Simulation summary

| Compound | Symmetry | Functional | Result |
|---|---|---|---|
| La2ZnIrO6 | No. 148 | HSE06 | computed direct gap Eg^dir 1.43 eV |
| Cs3NaHg2F8 | No. 164 | HSE06 | computed direct gap Eg^dir 4.74 eV; bandgap calculated with spin–orbit coupling (SOC) 4.63 eV; computed Eg^dir (with SOC) 4.65 eV |
| C14H12N2O | No. 2 | r2SCAN+rVV10 | computed direct gap Eg^dir 3.06 eV |
| Mg2PtO4 | Imma | r2SCAN | computed direct gap Eg^dir 1.59 eV; bandgap calculated with spin–orbit coupling (SOC) 1.60 eV |